Within ωB97M-V//ωB97X-D3(BJ), the gas-phase dissociative ionization e⁻ + AlMe2(NHMe) → AlMe(NHMe)⁺ + CH3 + 2 e⁻ (remark: not checked against measurements) is found to have a thermochemical threshold energy at 0 K of 9.85 eV.
MoCl5 adsorbed on a full inhibitor layer of trimethoxy(phenyl)silane (bound by SiPh(OMe)3 → SiC9H13O3* + ½ H2; 1.3 per nm²), less one molecule per cell, on bare molybdenum(110) (cell footprint 1.54 nm²) was studied in transition-state theory on optB88-vdW//r²SCAN+rVV10 (remark: not checked against measurements; a better pose may have been missed; the adsorbed precursor is ionized, so this holds only at about one per cell; with estimated vibrations), where its Arrhenius activation energy of molecular desorption (400 °C) equals 1.06 eV, its log10 of the rate constant of molecular desorption in s⁻¹ (250 °C) equals 6.6, its log10 of the rate constant of molecular desorption in s⁻¹ (400 °C) equals 8.9 and its log10 of the rate constant of molecular desorption in s⁻¹ (550 °C) equals 10.4.